DFT results

rev-vdW-DF2 predicts that the (110) surface of zinc-blende InSb (space group F-43m) (6.9 Å film) (remark: doubtful: it includes the strain energy of another functional's geometry) has a surface energy per unit area of 0.5 J m-2. GGA-PBE gives the (110) facet of hafnon (hafnium(IV) silicate) (film thickness 9.4 Å) a surface energy per unit area of 1.2 J m-2. GGA-PBEsol predicts that the (001) facet of bcc molybdenum (film thickness 7.8 Å) has a surface energy per unit area of 3.7 J m-2. In the lab, Mo (bcc, Im-3m) shows a mean surface energy of 2.2 J/m². PET-OMat-S (machine-learned potential) gives the (11-20) facet of ordered Sc0.5In0.5N (space group No. 166) (film thickness 9.8 Å) a surface energy per unit area of 1.9 J m-2. r2SCAN meta-GGA predicts that the (110) surface of Pb2SnSe2Te (space group I4/mmm) (9.2 Å film) (remark: doubtful: it includes the strain energy of another functional's geometry) has a surface energy per unit area of 0.3 J m-2. GGA-PBEsol predicts that the (11-20) surface of CaCd2As2 (space group P-3m1) (4.4 Å film) has a surface energy per unit area of 0.7 J m-2. GGA-PBE predicts that the (101) facet of BaMn2P2 (space group No. 139) (film thickness 10.9 Å) has a surface energy per unit area of 1.1 J m-2. SevenNet-0+D3(BJ) (machine-learned potential) predicts that the (11-20) surface of MgSiN2 (space group P3m1) (4.7 Å film) has a surface energy per unit area of 1.6 J m-2. GGA-PBE predicts that the (110) surface of HfTi2N3 (space group I4/mmm) (8.7 Å film) has a surface energy per unit area of 1.3 J m-2. r2SCAN meta-GGA gives the (10-10) facet of hcp technetium (film thickness 4.7 Å) (remark: doubtful: it includes the strain energy of another functional's geometry) a surface energy per unit area of 2.7 J m-2. DFT-LDA predicts that the (110) facet of Ti2MoAl (space group No. 225) (film thickness 6.7 Å) (remark: doubtful: it includes the strain energy of another functional's geometry) has a surface energy per unit area of 2.4 J m-2. GGA-PBE predicts that the (10-10) facet of NiFe (space group No. 166) (film thickness 5.8 Å) has a surface energy per unit area of 2.2 J m-2.